Computed values

HfO2 in Pca21, Mg on Hf's site next to Sc on Hf's site, charge 0, spin 1/2, about C1 symmetry, nucleus: Hf with 7 O at 2.05 to 2.21 Å, 2.16 Å from the atom with the most spin by HSE06 (remark: a lower, rearranged state exists; the electron may be partly the host's own; the isotropic part lacks core polarization) -> Hf-177 isotropic HFCC -18.7 MHz, ¹⁷⁷Hf dipolar HFC A_dip (A∥ = A_iso + 2A_dip) 0.56 MHz